r2SCAN ΔSCF on r2SCAN+rVV10 geometries run on hydroxylated α-cristobalite SiO2(101) (single silanols, 4.9 OH/nm²), Hf atom (in Cl2HHf; bonded to H and 2 Cl, and to 2 O of the surface) of the adsorbed product of the step O-HfCl3* + H2 → O-HfHCl2* + HCl (earlier: HfCl4 binds at O-H and loses Cl as HCl), areal coverage of 0.61 per square nanometer (remark: not checked against measurements; the product may have lower forms; less sure for a transition metal in a compound) finished: Hf 4f7/2 chemical shift referenced to the hafnium atom bonded to 4 Cl in the free HfCl4 molecule = -1.49 eV, Hf 4f7/2 initial-state shift vs. Hf bound to 4 Cl in HfCl4(g) = -0.95 eV, Hf 4f7/2 BE shift due to final-state effects, referenced to Hf with 4 bonded Cl neighbors in HfCl4 vapor = -0.54 eV
HSE06 on r2SCAN geometries run on a-InGaZnO (In:Ga:Zn = 4:1:1), O atom (bonded to 4 In at 2.08 to 2.31 Å), quenched, defect-free, sample ID 2 (remark: such values missed their lab check; a learned potential made the glass) finished: ¹⁷O quadrupole coupling C_Q (eQV_zz/h) = -1.85 MHz